| Crystal | Space group | System | Functional | Remark | Result |
|---|---|---|---|---|---|
| reaction AlH2(hfac)* → AlH2* + hfac* on Al/Cu-terminated θ-CuAl2(101) | - | hfac: hexafluoroacetylacetonate | harmonic transition-state theory on r²SCAN+rVV10//rev-vdW-DF2 | the same calculation in rev-vdW-DF2 missed its lab check on barriers; the saddle has no imaginary mode on a rigid slab; the surface itself rearranges; the barrier may be too low, as DFT didn't follow the whole path; DFT didn't follow the whole path | log10 k_fwd (s⁻¹) at 200 °C -3.2; log10 k_fwd (s⁻¹) at 300 °C -0.4; log10 k_fwd (s⁻¹) at 400 °C 1.7; reactive sticking coefficient at 300 °C (log10) 0.0 |
| hafnon (HfSiO4) | - | defect pair of a N dopant on an O site and an O monovacancy, defect charge +3, C1 point symmetry | r²SCAN | - | N-O bond distance at the defect site 1.567 Å; total magnetic moment (spin contribution) 0 μ_B |
| Ru(0001) with one fcc-bound H atom per top-layer Ru atom | - | Cl atom (bonded to In; one of 3 alike) of intact adsorbed InCl3, surface coverage 0.99 nm⁻² | PBEsol ΔSCF on r²SCAN+rVV10 geometries | not checked against measurements | Cl 2p3/2 BE shift (after adding the work function of the surface without adsorbates, reference: Cl attached to In in InCl3 vapor) -3.48 eV |
| bare β-Si3N4(0001) | - | reaction BCl3 → BCl2* + Cl* (dissociative adsorption), 1.50 nm² supercell | HSE06-D3(BJ)//r²SCAN+rVV10 | - | computed initial band gap Eg of the thin slab with its surface states 3.77 eV; slab HOMO energy vs. vacuum before reaction -6.76 eV; E_LUMO − E_vac of the slab before reaction -2.99 eV; computed post-reaction bandgap of the thin slab with surface states included and the products still adsorbed 3.74 eV |
| bare Ir(111) | - | surface Ir atom (bonded to 9 Ir, and to Ta of the adsorbate; 0.1 Å above the adsorbate-free surface's top heavy atom) beside intact adsorbed TaF5, coverage 0.98 per nm² | r²SCAN ΔSCF on r²SCAN+rVV10 geometries | its lab check passed, but had no case like this | Ir 4f7/2 BE (vs. EF, one-point calibration to experiment) 60.28 eV; ΔBE(Ir 4f7/2) vs. the substrate peak -0.53 eV; Ir 4f7/2 core-level shift excluding final-state screening, relative to the same line of the substrate -0.69 eV; relaxation contribution to the Ir 4f7/2 chemical shift with respect to the substrate peak 0.16 eV |
| α-cristobalite SiO2(101) surface with 4.9 single silanol groups per nm² | - | band of the Hf-O stretch of OH bonded to Hf (mixed with the bend of OH bonded to Hf; the lower in wavenumber of 2 such; 2 modes per cell) at the reacting site before the step Hf-O-H* + HfCl4 → Hf-O-HfCl3* + HCl (earlier: HfCl4 binds at O-H and loses Cl as HCl, then H2O replaces the grafted group's Cl with OH, releasing HCl (three times)), cell area 1.6 nm² | r²SCAN+rVV10 | not checked against measurements | integrated IR absorption intensity per cell, polarised along the surface normal 13 km/mol |
| clean Pt(111) surface | - | surface Pt atom (bonded to 9 Pt, and to O of the adsorbate; level with the adsorbate-free surface's top heavy atom; one of 2 alike) beside the adsorbed product of the step OMe* → H2C=O* + H* (earlier: OMe is adsorbed alone), surface coverage 0.94 nm⁻² | r²SCAN on r²SCAN+rVV10 geometries | the program warned about the relaxation's electronic state; the product may have lower forms | atoms-in-molecules (AIM) charge on Pt in the ground state 0.14 e; final-state Bader charge of Pt, including the core-hole charge 0.16 e |
| AlI3 adsorbed on Al/Sc-terminated Al3Sc(111) precovered with 2.5 Me-amd per nm² | - | 2.03 nm² cell, Me-amd: N,N'-dimethylacetamidinate | r²SCAN+rVV10//rev-vdW-DF2 | the same calculation in rev-vdW-DF2 missed its lab check on clean surfaces; an adsorbed state may be short-lived; it may split as it lands; the clean surface's cell may differ in width | E_ads − E_ads(clean surface), positive if weaker 0.42 eV |
| clean Al(111) surface | - | surface Al atom (bonded to 8 Al, and to N of the adsorbate; 0.1 Å above the adsorbate-free surface's top heavy atom; one of 2 alike) beside intact adsorbed NO, surface coverage 0.91 nm⁻² | PBEsol ΔSCF on r²SCAN+rVV10 geometries | its lab check passed, but had no case like this; at best metastable, as a reacted form is lower | Al 2p3/2 BE (vs. EF, one-point calibration to experiment) 72.78 eV; ΔBE(Al 2p3/2) vs. the substrate peak 0.13 eV |
| gas-phase dissociative electron attachment e⁻ + Sn(OH)(iPr-amd) → Sn(iPr-amd)⁻ + OH | - | iPr-amd: N,N'-diisopropylacetamidinato | B2GP-PLYP-D3(BJ)//ωB97X-D3(BJ) | not checked against measurements | thermochemical onset at 0 K 3.77 eV |
| NbSi2 | P6222 | In diffusion via vacancies, occupying the Si lattice site, associated with a missing Si atom | RPBE on r²SCAN geometries | the same calculation in r2SCAN missed its lab check | activation energy for diffusion with a frozen-in vacancy concentration 0.63 eV |
| reaction (EtCp)* → cyclo[C(CHCH3)CHCHCHCH]* + H* on Al-terminated Ni2Al3(10-11) | - | - | rev-vdW-DF2 | - | carbon-hydrogen distance in the activated complex (bond being broken) 1.66 Å; absolute value of the transition-state imaginary frequency, frozen slab 830 cm^-1; transition-state net Bader charge of the adsorbate -2.06 e; ZPE correction to Ea,fwd -0.17 eV |
| H_i migration along the (10-11) twin boundary of WC-structure TaN | - | - | GGA-PBEsol | not checked against measurements | migration activation energy Ea,m parallel to [1-210] 2.42 eV; migration activation energy Ea,m parallel to [10-1-2] 3.20 eV; minimum migration barrier over directions, relative to the bulk value 0.75 eV; migration barrier in the easiest direction minus the bulk's, plus the segregation energy -0.43 eV |
| SiO2/strained-Si0.5Ge0.5(001) (in-plane lattice constant of Si) | - | Si atom (bonded to 3 O at 1.63 to 1.66 Å and 1 Si at 2.56 Å; 1.4 Å from the defect's centre; 3.2 Å into the amorphous SiO2 from the interface) at an O vacancy (charge 0; 2.2 Å into the amorphous SiO2 from the interface) in a stack | HSE06 ΔSCF | atoms' shifts narrowly missed their lab check; one small model of the interface; the alloy is an ordered stand-in; the frozen core made Si's shifts 12% too large in test molecules | Si 2p chemical shift relative to the same atom in the absence of the defect -0.76 eV |
| the aqueous cleavage of the Si-Si bond of Si(OH)3-SiH2BH3⁻ (a cluster model of boron-doped silicon) by water | - | 3 further explicit waters, in pure water, associative path | ωB97M-V/C-PCM//B3LYP-D4 | this method missed its lab check; the change with temperature is unreliable | base-10 logarithm of the per-bond Eyring rate (s⁻¹) in neat water at 80 °C -13.2; base-10 logarithm of the per-bond Eyring rate (s⁻¹) in neat water at 160 °C -10.2 |
| 4H-SiC | P63mc | Tc dopant on a Si site, 4H polytype, charge 0, spin 1/2, on the quasi-cubic site of Si, about C1 symmetry, nucleus: Si with 4 C at 1.87 to 1.89 Å, 3.12 Å from the atom with the most spin | PBEsol on HSE06 geometries | - | spin density integrated over the atom's Voronoi cell 0.016 electrons |